{"formula": "elementary step SiHI3* + * → SiI3* + H* on NbSi2(10-12) with Si termination", "xc": "r²SCAN+rVV10//rev-vdW-DF2", "remark": "not checked against measurements; an adsorbate has partly split", "energy of reaction with all species adsorbed separately [eV]": -0.30}
{"formula": "diamond (carbon)", "case": "O_C defect, charge -1, spin 1/2, about Cs symmetry, nucleus: C with 4 C at 1.47 to 1.55 Å, 1.47 Å from the atom with the most spin, mean of 2 alike", "xc": "DD-PBE0 on HSE06 geometries", "carbon-13 contact hyperfine coupling [MHz]": -21.4, "axial component b of the carbon-13 hyperfine tensor (A∥ = a + 2b) [MHz]": 0.97, "net unpaired spin inside the atomic Voronoi polyhedron [electrons]": -0.004}
{"formula": "sulfur at the symmetric [-111] tilt boundary Σ7 (321) of fcc iridium", "case": "solute coverage 1.21 atoms/nm²", "xc": "PBEsol", "remark": "the same calculation in r2SCAN missed its lab check", "segregation energy at the most favorable segregation site, referenced to the lowest-energy bulk Ir site (negative means segregation is favorable) [eV]": -2.03}
{"formula": "gas-phase reaction AlCl2(NHiPr) → AlHCl2 + HN=CMe2", "xc": "ωB97M-V//PBE0-D3(BJ)", "remark": "not checked against measurements", "heat of reaction at 298 K (ΔH, negative if exothermic) [kJ mol⁻¹]": 169.7, "reaction free energy at 298 K and 1 bar [kJ mol⁻¹]": 118, "reaction free energy at 500 K and 1 bar [kJ mol⁻¹]": 80, "reaction free energy at 700 K and 1 bar [kJ mol⁻¹]": 43}
{"formula": "amorphous In-Ga-Zn-O (In:Ga:Zn = 5:1:3)", "case": "O atom (bonded to 3 In; 3.26 Å from the defect) at an O vacancy holding one H (charge +1; as H on metal; the missing O was bonded to 2 In, 1 Ga and 1 Zn; nearest metals In at 2.0 Å, In at 2.2 Å, Zn at 2.5 Å, Ga at 2.8 Å and Zn at 3.6 Å)", "xc": "r2SCAN", "remark": "not checked against measurements; a learned potential made the glass; the structure isn't a minimum in HSE06; without the cell's charged background, about 0.2 eV higher per unit of positive charge; with the core hole its sign may differ", "initial-state O 1s binding energy relative to the average for oxygen in the defect-free film [eV]": -0.58, "O 1s BE shift (initial state only, same atom, defective minus pristine) [eV]": 0.03}
{"formula": "Mg at a Σ = 13 (431)[-111] symmetric tilt GB in body-centred cubic Mo", "case": "most favorable segregation site, 1 solute per 1.01 nm²", "xc": "r2SCAN", "solute-to-nearest-Mo distance for the Mg solute [angstrom]": 2.79, "Bader charge on the Mg solute atom [e]": 1.56, "atomic volume of the Mg solute (Voronoi) [Å^3]": 18.7}
{"formula": "amorphous HfO2 with 6.7 OH/nm²", "case": "reaction [C6H6N]* + Hf(MeCp)2Me2 → Me* + [C6H6N]Hf(MeCp)2Me (Hf(MeCp)2Me2 = dimethylbis(methylcyclopentadienyl)hafnium) at a full inhibitor layer of aniline (bound by aniline + OH* → C6H6N* + H2O; 4.2 per nm²), less one molecule per cell,, surface cell area 1.19 nm², p = 10 Pa", "xc": "transition-state theory on ωB97M-V//r²SCAN+rVV10", "remark": "not checked against measurements; one patch of a glass that a learned potential made; with estimated vibrations", "Ea for desorption of the gaseous product (Arrhenius, 250 °C) [eV]": 1.28, "log10 k_des (k_des in s⁻¹) for the gaseous product at 250 °C": 7.5}
{"formula": "individual Ru atom on the (110) surface of Cu", "xc": "r²SCAN+rVV10", "remark": "this method missed its lab check on metal adatoms; the adatom is metastable, as it's lower once it enters or rearranges the surface", "E_ads (vs. isolated atom, negative = bound) [eV]": -4.434}